At the r2SCAN level, B_In in zinc-blende InP (space group No. 216) (1 of 16 replaced) shows a substitution energy of 1.5 eV. At the r2SCAN level, the (110) surface of FePt5 (space group No. 123) (7.7-Å-thick slab) (remark: doubtful) shows a density of states within about 0.2 eV of the Fermi level of 0.976 states/eV per atom. At the r2SCAN level, Ni_Si (10-fold site) in RuIr3Si2 (space group No. 26) (x_Ni = 25%) shows a density of states within about 0.4 eV of the Fermi level of 0.736 states/eV per atom. According to PBEsol, neutral Si_i in BaAu6Si8 (space group No. 148) (30 atoms per supercell, pure elements as reference) has a formation energy of 1.4 eV. At the r2SCAN level, K_Ba in Ba2Pt6GaGe (space group No. 166) (1 of 6 replaced) shows a substitution energy of 1.8 eV. According to PBEsol, Pt4PdZn5 (space group P4/mmm) (remark: without LO-TO splitting) has a highest zone-center phonon frequency of 220 cm⁻¹. At the r2SCAN level, N substituting for O (site 2 of 3) in Cs2LiMnO4 (space group Cmc21) (1 in 16) shows a net spin moment of the cell of 7 μB and a largest spin moment on one atom of 1.546 μB. At the OFR2 level, Zr7TaAu2C4As2 (space group P3m1) (middle pair) shows a density of states within about 0.4 eV of the Fermi level of 0.503 states/eV per atom. According to vdW-DF-C09, K_W in WAlO4 (space group No. 65) (1 of 4 replaced) (remark: doubtful: it includes the strain energy of another functional's geometry) has a substitution energy of 4.6 eV. At the r2SCAN level, Hf substituting for Y in LaYSeS (space group R3m) (1 in 7) shows a substitution energy of 2.2 eV. According to r2SCAN+rVV10, Si substituting for Pb in tetragonal PbTiO3 (space group P4mm) (1 in 8) has a substitution energy of 0.9 eV. According to PBEsol, Cu_Mn (8-fold site) in Mn3Al4 (space group No. 139) (1 of 15 replaced) has a density of states within about 0.4 eV of the Fermi level of 0.708 states/eV per atom, a spin polarisation near the Fermi level of -21.07 %, a net spin moment of the cell of 2.391 μB and a largest spin moment on one atom of 0.776 μB. At the PBEsol level, In5BAs6 (space group No. 6) shows a formation energy of 0.0 eV per atom. At the PET-OMat-S (machine-learned potential) level, Mn2Fe2PdNi3 (space group P4/mmm) shows a volume of 12 Å³ per atom. According to r2SCAN+D3(BJ)-ATM, the (001) surface of Ti2Rh (space group No. 139) (14.5-Å-thick slab) has a density of states within about 0.2 eV of the Fermi level of 1.097 states/eV per atom. According to PBEsol, the (100) surface of BaZnO2 (space group Pna21) (15.8 Å film) has a surface energy of 0.5 J/m².